Simulation summary

Compound & System & Theory & Remark & Electron barrier (interface that the polarization points away from) [eV] & Electron barrier (interface that the polarization points toward) [eV] & Hole barrier (interface that the polarization points away from) [eV] & Hole barrier (interface that the polarization points toward) [eV] \\
\hline
Ti(0001)/w-GaN(0001)/Ti(0001) junction in short circuit & 8 cation planes thick, hcp Ti strained to fit the film, single domain & PBEsol with a finer k-mesh on r2SCAN+rVV10 geometries & the same calculation in HSE06 missed its lab check; an electrode reconstructed; an interface reacted; carriers spilled into the film in r2SCAN+rVV10, so barriers and fields reflect a pinned band edge, not the interface; in GaN, electron barriers came out too high and hole barriers too low & -0.18 & 0.98 & 2.06 & 0.90 \\
short-circuited CoSi2(001)/Hf0.5Zr0.5O2(001)/CoSi2(001) capacitor with a ferroelectric Pca2_1 film and Si-terminated electrodes & 10-cation-layer single-domain film, chemically ordered alloy, fluorite-type CoSi2 electrodes strained to match it, atomically abrupt interfaces, cubic fluorite as the polarization reference & HSE06 band edges on the r2SCAN+rVV10 line-up & this method missed its lab check; the electrode is strained by up to 5.1% & 1.98 & 1.93 & 3.76 & 3.81 \\
a shorted capacitor of tetragonal (P4mm) PbTiO3 (001) between Ag(001) electrodes & 17 cation planes thick, ending in PbO, fcc Ag strained to fit the film, abrupt single-domain model & PBEsol with a finer k-mesh on r2SCAN+rVV10 geometries & the same calculation in HSE06 missed its lab check; the electrode is strained by up to 5.0%; sensitive to the k-mesh; a band edge is near the Fermi level in r2SCAN+rVV10, so carriers may spill into the film & 1.48 & 0.08 & 0.14 & 1.54 \\
V(001)/P4mm-PbTiO3(001)/V(001) junction in short circuit & 17-cation-layer film, PbO termination, bcc-V strained to the film lattice, abrupt monodomain model & HSE06 band edges on the r2SCAN+rVV10 line-up & this method missed its lab check; the electrode is strained by up to 7.9%; carriers spilled into the film in r2SCAN+rVV10, so barriers and fields reflect a pinned band edge, not the interface & 0.46 & 0.56 & 2.50 & 2.40 \\